Compound; Functional; Remark; Rate per path of hopping in the second easiest direction (25 °C) [s⁻¹]; Rate per path of hopping in the second easiest direction (100 °C) [s⁻¹]; Rate per path of hopping in the second easiest direction (250 °C) [s⁻¹]; Rate per path of hopping in the second easiest direction (400 °C) [s⁻¹]
homoepitaxial Ru adatom on Ru(10-10); transition-state theory on r2SCAN+rVV10 with PBEsol's prefactor; "this method missed its lab check on barriers; functionals disagree on its spin; the slab's magnetism may be an artefact"; 5.1e-11; 1.7e-06; 0.25; 190
individual H atom on an uncovered AlN(10-10) substrate; transition-state theory on r2SCAN+rVV10; "this method missed its lab check on barriers; the prefactor is assumed, and may be tenfold off"; 1.1e-15; 5.3e-10; 0.0017; 7.2
individual Ir adatom on Cu(110) at +3% (tensile) in-plane biaxial strain; transition-state theory on r2SCAN+rVV10; "not checked against measurements; the adatom is metastable, as it's lower once it enters or rearranges the surface"; 4.4e-24; 6.3e-17; 9.1e-09; 0.00030
a single Au adatom on Si(100)-(2×1), with one Cl on each dimer atom; transition-state theory on PBEsol with r2SCAN+rVV10's prefactor; "the same calculation in r2SCAN+rVV10 missed its lab check on barriers; it lies within the top layers, so is no ordinary adatom"; 0.0011; 0.92; 1900; 130000
a single Rh adatom on W(110), with half a layer of O in threefold hollows (2×1); transition-state theory on rev-vdW-DF2 with r2SCAN+rVV10's prefactor; "the same calculation in r2SCAN+rVV10 missed its lab check on barriers; the adatom is metastable, as it's lower once it enters or rearranges the surface; the prefactor is assumed, and may be tenfold off"; 3.7e-15; 9.3e-10; 0.0013; 3.4
individual Mo atom on an uncovered GaN(10-10) substrate; transition-state theory on HSE06//r2SCAN+rVV10 with r2SCAN+rVV10's prefactor; "the same calculation in r2SCAN+rVV10 missed its lab check on barriers; the adatom is metastable, as it's lower once it enters or rearranges the surface; assumes that the spin changes freely along the path"; 4.8e-11; 3e-06; 0.87; 930
one Al adatom on Al(111) with substitutional Co at x = 0.25 in the first atomic layer; transition-state theory on PBEsol; "not checked against measurements; the search for paths was incomplete; a lower route may have been missed; the adatom is partly embedded, or the surface buckles under it; probably depends on the cell's size; the clean slab's structure differs between functionals; the added element's arrangement is assumed"; 1e-13; 1.6e-08; 0.013; 25
homoepitaxial Pt adatom on Pt(110); transition-state theory on PBEsol; the same calculation in r2SCAN+rVV10 missed its lab check on barriers; 1.1e-18; 1.3e-12; 1.2e-05; 0.085
a single Ru adatom on bare GaAs(110); transition-state theory on rev-vdW-DF2 with r2SCAN+rVV10's prefactor; "the same calculation in r2SCAN+rVV10 missed its lab check on barriers; it lies within the top layers, so is no ordinary adatom; assumes that the spin changes freely along the path; functionals disagree on its spin"; 3.6e-24; 5.7e-17; 9.1e-09; 0.00032
individual gold atom on otherwise adsorbate-free W2N(001) with a tetragonal β-Mo2N-type lattice; transition-state theory on rev-vdW-DF2; "the same calculation in r2SCAN+rVV10 missed its lab check on barriers; the surface is metastable, as it has a lower form"; 0.0073; 6.2; 13000; 950000
single H adatom on bare rutile TiO2(110); transition-state theory on rev-vdW-DF2; "the same calculation in r2SCAN+rVV10 missed its lab check on barriers; depends on the slab's thickness; the prefactor is assumed, and may be tenfold off"; 8.8e-25; 2.8e-17; 1.1e-08; 0.00067
individual Cu atom on an uncovered InP(110) substrate; transition-state theory on HSE06//r2SCAN+rVV10 with r2SCAN+rVV10's prefactor; the same calculation in r2SCAN+rVV10 missed its lab check on barriers; 2.9; 690; 350000; 1.1e+07